DFT results

gaseous MoF5(NCO), name: pentafluoro(isocyanato)molybdenum by PBE0-D3(BJ)//ωB97X-D3(BJ) (remark: not checked against measurements; a structure keeps a stray imaginary mode) -> electron affinity (adiabatic) 4.15 eV, negative-ion vertical detachment energy 4.54 eV
surface-bound CH$_3$ on the (111) facet of nickel, 0.85 nm² cell by optB88-vdW//rev-vdW-DF2 (remark: not checked against measurements) -> mean adsorption energy per adsorbate at 9.4 per nm² (negative values mean binding) -1.76 eV, mean adsorption energy per adsorbate at 10.6 per nm² (negative values mean binding) -1.57 eV
α-GaN, $\mathrm{W_{i}}$ center, net spin 2 μB at charge +2 and 1 μB at charge +1, in a metastable form at charge +2 by DD-r2SCAN (remark: the carrier changes its orbital on the way; such barriers missed their lab check, and real ones can be far lower) -> classical thermal barrier for electron capture from the 1D configuration-coordinate model, starting charge state +2 0.27 eV, activation barrier for capture of an electron at charge +2, Marcus model 0.01 eV
Al$_3$Sc (Pm$\bar{3}$m), $\mathrm{V_{Sc}}$ center by PBEsol (remark: the same calculation in r2SCAN missed its lab check on diffusion in compounds) -> effective defect formation energy in the stoichiometric compound at 300 °C 1.30 eV
amorphous form of InGaZnO$_4$, O atom (neighbours Ga at 1.93 Å (which has 4 O), In at 2.16 Å (5 O), In at 2.17 Å (6 O), In at 2.34 Å (6 O); 2.5 Å from the defect) at an O vacancy (charge 0; the missing O was bonded to 3 In and 1 Ga; nearest metals In at 1.8 Å, In at 2.0 Å, In at 2.2 Å, Ga at 2.4 Å and Ga at 3.3 Å) by r2SCAN with half a core hole (remark: such values missed their lab check; a learned potential made the glass) -> E$_{onset}$(with defect) − E$_{onset}$(without defect) for the same atom's O K-edge absorption -0.59 eV, O K-edge XAS centroid shift vs. the same atom in the defect-free structure -0.27 eV
Ge-I, $\mathrm{B_{Ge}}$-$\mathrm{Si_{Ge}}$ associate, at the measured lattice, charge -1, atom: Ge with 1 Si at 2.44 Å and 3 Ge at 2.45 to 2.47 Å, 2.4 Å from the defect by HSE06 ΔSCF on r2SCAN geometries (remark: such values missed their lab check; one k-point can split like atoms by about 0.3 eV) -> change in germanium 2p binding energy from its perfect-crystal value -0.24 eV
gaseous tetrakis(ethylmethylamido)tin (Sn(NEtMe)4), C atom (bonded to 3 H and N; one of 4 alike), isolated molecule by RPBE ΔSCF on r2SCAN+rVV10 geometries -> C 1s binding energy (referenced to the vacuum level, calibrated to one measured line) 290.76 eV, C 1s BE shift from C with 4 bonded H neighbors in CH$_4$ vapor -0.08 eV
second transition state in the aqueous oxidation of the Ge-Si bond of GeH2(SiH3)-SiH3 (a cluster model of SiGe) by HO2⁻, 1 further explicit water, etchant at 1 mol/L, multistep oxidation; at this point: Ge-O forms, Ge-Si breaks and O-O breaks by B3LYP-D4/C-PCM -> r(Ge–Si_leaving) 2.603 Å, abs(ν$_{imag}$) 415 1/cm, bond-forming Ge–O distance 2.646 Å, bond angle between the attacking and departing groups 39 deg